First-principles data

Crystal; Space group; Theory; Frequency of the lowest Γ-point optical mode (negative values denote imaginary frequencies) [cm^-1]; Threshold energy for strong absorption (10 per micrometer) [eV]; Reflectance R at λ = 589 nm [%]; Real part of the complex refractive index at 589 nm; Optical constant k at λ = 589 nm; Real part of the complex refractive index at 193 nm
Li2AlGaSe4; I-4; DFT (PBEsol); 69.26; 3.092; 21.44; 2.725; 0.000; 2.129